Calculations on LiFeGeO$_{4}$ (Imma) with r2SCAN+U yield an elastic constant (C11) of 303 GPa, an elastic constant (C12) of 55.9 GPa, an elastic constant (C13) of 102 GPa, an elastic constant (C22) of 228 GPa, an elastic constant (C23) of 106 GPa and an elastic constant (C33) of 221 GPa.
Calculations on Ba$_{3}$PtAl$_{10}$O$_{20}$ (C2/m) with DFT (r2SCAN) yield an elastic constant (C11) of 197 GPa, an elastic constant (C12) of 84.7 GPa, an elastic constant (C13) of 83.4 GPa, an elastic constant (C22) of 224 GPa, an elastic constant (C23) of 99.7 GPa and an elastic constant (C33) of 242 GPa.
With r2SCAN+rVV10, we obtain for AgCrP$_{2}$S$_{6}$ (P2/c) an elastic constant (C11) of 31.2 GPa, an elastic constant (C12) of 14.8 GPa, an elastic constant (C13) of 13.0 GPa, an elastic constant (C22) of 95.1 GPa, an elastic constant (C23) of 31.6 GPa and an elastic constant (C33) of 98.2 GPa.
Calculations on CaNiCu (Cm) with DFT (r2SCAN) yield an elastic constant (C44) of 60.9 GPa, an elastic constant (C55) of 20.3 GPa, an elastic constant (C66) of 20.7 GPa, an elastic constant (C15) of 0.7 GPa, an elastic constant (C25) of 2.0 GPa and an elastic constant (C35) of 4.6 GPa.